| compound | functional | remark | log10 k_fwd (s⁻¹) at 200 °C | log10 k_fwd (s⁻¹) at 300 °C | log10 k_fwd (s⁻¹) at 400 °C |
|---|---|---|---|---|---|
| surface reaction CH3F_ads → CH3_ads + F_ads on single-crystal Rh(100) | harmonic transition-state theory on RPBE//rev-vdW-DF2 | a lower path, on which other bonds change too, may exist; the reactant is unbound in this method, so this means little | -3.3 | -0.5 | 1.5 |